## BaPtCuIn5 (Imm2, #44)
DFT-r2SCAN results
shear modulus G: 31.7 GPa
Young's modulus: 81.3 GPa
transverse contraction ratio: 0.28
mass density: 8.36 g/cm3
bulk modulus B: 61.2 GPa
A^U: 0.18

## ScRuSi2 (Pnma)
DFT-r2SCAN results
computed electronic band gap: 0.00 eV

## Ag2MnAuCl8 (P-1)
r2SCAN+U results
magnetic ordering (Curie) temperature: 12 K
molecular-field ordering temperature: 17 K
ΘCW: 17 K
magnon band width: 3.6 meV
magnon stiffness constant D: 14 meV Å²
exchange stiffness parameter: 0.08 pJ/m

## YbFe5P3 (Pnma)
DFT-r2SCAN results
electronic density of states N(EF) with SO coupling: 0.63 per eV per atom